Formula  Space group  Case  Method  Remark  Result
monoclinic HfO2  P21/c  Li on Hf's site, net spin 1 μB at charge -2 and 0 μB at charge -3  HISS  one charge is never the lowest (negative U)  configuration coordinate displacement ΔQ for the -2/-3 transition 3.13 amu^½ Å; peak atomic displacement for the -2/-3 charge-state pair 0.31 Å
4H-SiC  P63mc  F on C's site, on the quasi-cubic site of C, net spin 1 μB at charge 0 and 0 μB at charge -1, in a metastable form at charge -1  DD-r²SCAN  -  configuration coordinate displacement ΔQ for the 0/-1 transition 1.20 amu^½ Å; peak atomic displacement for the 0/-1 charge-state pair 0.16 Å